Task: estimate the HSE06 (relaxed in HSE06) result for chlorine incorporated in place of oxygen in an amorphous InGaZnO₄ network quenched at 270 kelvin per picosecond (O site, original bond lengths Ga–O 1.83 Å, Zn–O 2.02 Å, In–O 2.14 and 2.21 Å) (remark: a learned potential made the glass; not checked against measurements; one site in one model; includes a lasting rearrangement of the glass).
Answer: trap depth E_c − E_t (1+/1-) -0.35 eV